DFT results

Formula	Space group	Case	Functional	Closest separation of the Br atom pair [Å]
Zr6N7Br	R3	mid pair	DFT (r2SCAN)	3.124
Sc6Te5BrS6	P-1	long dopant–dopant distance	DFT (r2SCAN)	5.431
ZrSn3S5BrTe2	P1	mid pair	DFT (r2SCAN)	6.419
Ti15Te10Br2	P-1	long dopant–dopant distance	DFT (r2SCAN)	4.259
Ba10Sr5O13Br2	C2/m	close pair	DFT (r2SCAN)	3.520